Calculated properties

r²SCAN predicts that a (1 0 -1)-oriented surface of Cu2MnTe3 (copper manganese telluride) (space group P2_1/m, No. 11) has an adsorption energy of F by r2SCAN of 1.096 eV. r²SCAN gives a (10-11)-oriented surface of intermetallic Dy2Fe14Al3 (space group R3m, No. 160) (slab: large) an adsorption energy of F by r2SCAN of -2.252 eV. r²SCAN gives a (11-20)-oriented surface of intermetallic Zr6CoGa2 (space group P-62m, No. 189) an adsorption energy of F by r2SCAN of -3.012 eV. r²SCAN predicts that a (1 1 4)-oriented surface of intermetallic MnPd3Cu4 (space group Immm, No. 71) has an adsorption energy of F by r2SCAN of -0.69 eV. r²SCAN predicts that a (1 1 0)-oriented surface of ZnNi2O4 (zinc nickel oxide) (space group I4_1/a, No. 88) has an adsorption energy of F by r2SCAN of 0.089 eV. r²SCAN gives a (0 0 1)-oriented surface of BaTa4O6 (barium tantalum oxide) (space group P4/mmm, No. 123) an adsorption energy of F by r2SCAN of -2.304 eV. r²SCAN gives the (101) surface of orthorhombic MnCoSi (space group Pnma) an adsorption energy of F by r2SCAN of -1.568 eV. r²SCAN gives Ti2GaGe3 (space group Amm2) (remark: −1.66 eV on another face) an adsorption energy of F by r2SCAN of -1.004 eV.